{"formula": "amorphous In-Ga oxide (In:Ga = 1:2)", "case": "O atom (bonded to 2 Ga; 2.26 Å from the defect) at interstitial H (charge -1; as a hydroxyl; nearest metals Ga at 2.4 Å, Ga at 2.5 Å, Ga at 2.8 Å, In at 2.9 Å and In at 3.2 Å)", "xc": "r²SCAN", "remark": "not checked against measurements; a learned potential made the glass; metals trap two of the electrons, and in HSE06 such forms are almost never as stable as charge +1; includes a lasting rearrangement of the glass; without the cell's charged background, about 0.2 eV higher per unit of positive charge; with the core hole its sign may differ", "initial-state O 1s core-level binding energy shift relative to the O average in the defect-free film [eV]": -0.85, "initial-state O 1s core-level binding energy shift relative to the same atom in the defect-free structure [eV]": 0.12}
{"formula": "(2×1)-O on Mo(110), 0.5 ML, threefold hollow adsorption", "case": "band of the bend of NH bonded to two Mo and N (the lower in wavenumber of 2 such; one mode per cell) at the reacting site after the step N2H4 → NHNH2* + H* (N2H4 dissociates at a bond to H), A_cell = 1.1 nm²", "xc": "GGA-PBEsol", "remark": "not checked against measurements; the product may have lower forms", "IR intensity per cell from the dynamic dipole normal to the surface [km/mol]": 0.0}
{"formula": "interfacial Al in the Ru(0001)/β-Si3N4(0001) coincidence-lattice supercell", "case": "1 solute per 1.58 nm², 25:3 surface unit cell match, twist angle 30°, Si3N4 strain 2.6% and 2.6%", "xc": "r²SCAN", "remark": "not checked against measurements; an idealized interface, with no sites tried inside the Si3N4; the fracture surfaces are metastable; includes a transfer of charge that parted faces wouldn't have", "surface segregation energy E_seg^surf relative to substitution in bulk Ru, solute on the Si3N4 fracture surface (negative if bound) [eV]": -0.67}
{"formula": "a-SiO2 surface, OH coverage 4.1 nm⁻²", "case": "etch step (*O)2Si(OH)2 + HF(g) + NH3(g) → (*O)2SiF(OH) + H2O(g) + NH3(g) (HF replacing OH, with NH3 as the proton's relay), starting geometry around one Si atom: Si-O bonds of 1.60, 1.63, 1.64 and 1.64 Å, in a cell of 1.45 nm²", "xc": "r2SCAN+rVV10", "remark": "not checked against measurements; one patch of a glass that a learned potential made; one site of one small amorphous model; the surface is metastable, as it has a lower form", "ΔE_r from isolated reactants to desorbed products [eV]": -0.26, "ΔE (separated reactants → separated products, best site) [eV]": -0.31, "ΔE_rxn (separated reactants → adsorbed products, before desorption) [eV]": -1.25, "E_des,total (both gaseous products) [eV]": 0.99}
{"formula": "interstitial H near the interface of nitrided SiO2 on Si(110)", "case": "depth of 0.5 Å in amorphous SiO2 from interface 1, 1 N neighbor(s) in charge state +1, 1 Si neighbor(s) in charge state -1", "xc": "TASK", "remark": "one site in one model; the H stays a proton, with its electrons on the stack's own atoms; the same calculation in HSE06 missed its lab check", "Hubbard U of the defect level, U_eff, with q = 0 as the middle charge state [eV]": -0.72}
{"formula": "non-crystalline In–Ga–Zn oxide with [In]:[Ga]:[Zn] = 1:2:1", "case": "O atom (bonded to 1 In, 1 Ga and 1 Zn at 1.81 to 2.11 Å) (the higher in coupling of 2 such), defect-free, melt-quenched sample 7", "xc": "r²SCAN", "remark": "such values missed their lab check; a learned potential made the glass", "oxygen-17 quadrupolar coupling C_Q [MHz]": 5.23, "electric field gradient asymmetry parameter": 0.47}
{"formula": "gaseous GeF3Cl", "case": "name: chlorotrifluorogermane", "xc": "G0W0@ωB97X-D3(BJ)//ωB97X-D3(BJ)", "BE of occupied level 1 (levels counted from the highest, degeneracies grouped) [eV]": 13.6, "BE of occupied level 2 (levels counted from the highest, degeneracies grouped) [eV]": 15.2, "BE of occupied level 3 (levels counted from the highest, degeneracies grouped) [eV]": 15.9, "BE of occupied level 4 (levels counted from the highest, degeneracies grouped) [eV]": 16.4, "BE of occupied level 5 (levels counted from the highest, degeneracies grouped) [eV]": 17.4, "BE of occupied level 6 (levels counted from the highest, degeneracies grouped) [eV]": 17.9}
{"formula": "amorphous In-Zn-O with In:Zn = 5:1", "case": "O atom (neighbours In at 2.09 Å (which has 6 O), In at 2.09 Å (6 O), In at 2.13 Å (6 O)), quenched structure 1, no defects, broadening of 1 eV, energy axis shifted so the ZnO peak matches experiment", "xc": "r2SCAN with half a core hole", "remark": "not checked against measurements; a learned potential made the glass", "maximum cross-section σ_max of the 1st of 3 O K-edge absorption peaks [Mb]": 0.94, "maximum cross-section σ_max of O K-edge absorption peak 2 of 3 [Mb]": 1.01, "oxygen K-edge X-ray absorption cross section at peak 3 of 3 [Mb]": 0.90}